Computed values

PdPtAuZn in #99 was studied in r²SCAN, where its elastic shear modulus equals 45.2 GPa, its elastic modulus equals 125 GPa, its ν equals 0.38, its theoretical density equals 15.5 g/cm³, its bulk modulus of elasticity equals 181 GPa and its universal anisotropy index A^U equals 2.1.